Simulation summary

Calculations on InCd₂AuSe₄ (#8) with r2SCAN yield a mean distance between the gold site and the 4 closest atoms of 2.700 Å.

Calculations on Au₂GeSe₃ (#9) with r2SCAN yield a mean distance between the gold site and the 4 closest atoms of 2.679 Å.